{"compound": "MnRhCoGe", "space_group": "F-43m", "system": "uniaxial strain ∥ [111]: -2%", "method": "PBEsol", "orbital moment of the most magnetic element [Bohr magnetons]": 0.021, "strain energy Es [meV per atom]": 4.873, "σ_uniaxial (tensile > 0) [GPa]": -6.398}